DFT results

Q: What does r²SCAN give for orthorhombic Y6GaS4 in Cmcm, No. 63?
A: The interband contribution to ε_2 at 3 eV is 5.2 and the interband contribution to ε_2 at 5 eV is 4.2.